DFT results

* Al$_{2}$PtSrZn in I4mm: PET-OMat-S (machine-learned potential) (remark: without LO-TO splitting) top zone-centre optical mode 287 cm-1
* IrMgZn$_{2}$ in P4/mmm: PBEsol lowest zone-center optical phonon frequency (negative if imaginary) 130.8 cm-1